Computed values

r2SCAN meta-GGA gives GdAuIn [P-62m, hexagonal] a lightness in the CIE L*a*b* color space of 78, a CIELAB a* (+ red, − green) of 3, a color parameter b* of 7 and a chroma in the CIE L*a*b* colour space of 8.